Computed values

| compound | case | theory | remark | reverse activation energy relative to the separately adsorbed products [eV] |
|---|---|---|---|---|
| the reaction MoI2* → MoI* + I* on Mo(110) precovered with 10.7 N per nm² | 1.12 nm² cell | rev-vdW-DF2 | this method missed its lab check on clean surfaces' barriers; the layer rearranges into a lower form than its reference; the surface itself rearranges; the layer has a lower arrangement that the search missed; the barrier may be too high, as the path starts above the reactants' lowest state; the layer rearranges into a higher form than its reference, and a lower one may exist | 1.56 |
| breakdown of RuCl₂(CO)₂* into RuCl₂(CO)* and CO* on an Ru(0001) surface carrying a preadsorbed Cl layer of 5.9 atoms per nm² | lateral cell area: 1.02 nm² | RPBE//rev-vdW-DF2 | an adsorbed state may be short-lived; the barrier may be too high, as the path starts above the reactants' lowest state; the saddle has no imaginary mode on a rigid slab; the barrier may be too low, as DFT didn't follow the whole path; an earlier saddle may be higher | 1.89 |